DFT results

At the r2SCAN+U shifted to the HSE06 gap level, Ti3O5 (C2/m) shows a direct optical absorption coefficient α at λ = 589 nm of 19 per μm.
At the r2SCAN shifted to the HSE06 gap level, AgIrF$_5$ (C2/c) shows a direct optical absorption coefficient α at λ = 589 nm of 4.7 per μm.
According to r2SCAN+rVV10 shifted to the HSE06 gap, RbKRhCl6 (P312) has a direct optical absorption coefficient α at λ = 589 nm of 19 per μm.
According to r2SCAN+rVV10 shifted to the HSE06 gap, RbKAs3 (Fmmm) has a direct optical absorption coefficient α at λ = 589 nm of 23 per μm.
At the r2SCAN+rVV10 shifted to the HSE06 gap level, Cs3TlTe4 (Immm) shows a direct optical absorption coefficient α at λ = 589 nm of 22 per μm.
According to r2SCAN+rVV10 shifted to the HSE06 gap, AgI$_2$ (P$\bar{1}$) has a direct optical absorption coefficient α at λ = 589 nm of 39 per μm.
At the r2SCAN+rVV10 shifted to the HSE06 gap level, (C6H6O2)(C10H2N4) (P-1) shows a direct optical absorption coefficient α at λ = 589 nm of 5.1 per μm.
According to r2SCAN shifted to the HSE06 gap + SOC, LaBiOTe$_2$ (P4/nmm) has a direct optical absorption coefficient α at λ = 589 nm of 45 per μm.
According to r2SCAN shifted to the HSE06 gap, CsNa$_2$Cu$_3$P$_2$ (R$\bar{3}$m) has a direct optical absorption coefficient α at λ = 589 nm of 15 per μm.
At the r2SCAN+U+rVV10 shifted to the HSE06 gap level, CsAg$_2$CrCl$_8$ (P$\bar{1}$) shows a direct optical absorption coefficient α at λ = 589 nm of 7.8 per μm.
According to r2SCAN+rVV10 shifted to the HSE06 gap, Na$_2$TiSb$_2$Se$_6$ (C2/m) has a direct optical absorption coefficient α at λ = 589 nm of 17 per μm.
According to r2SCAN shifted to the HSE06 gap, KCuTeS$_3$ (Cmcm) has a direct optical absorption coefficient α at λ = 589 nm of 13 per μm.
At the r2SCAN shifted to the HSE06 gap level, Ca2AgSbO6 (P21/m) shows a direct optical absorption coefficient α at λ = 589 nm of 12 per μm.
At the r2SCAN+rVV10 shifted to the HSE06 gap level, C$_{14}$H$_8$ClCuN$_4$ (P2/c) shows a direct optical absorption coefficient α at λ = 589 nm of 4.3 per μm.
According to r2SCAN+rVV10 shifted to the HSE06 gap, Lu2PbAt2 (P-3m1) has a direct optical absorption coefficient α at λ = 589 nm of 27 per μm.
At the r2SCAN+rVV10 shifted to the HSE06 gap level, Cs$_2$RbUBr$_8$ (P2/m) shows a direct optical absorption coefficient α at λ = 589 nm of 4.1 per μm.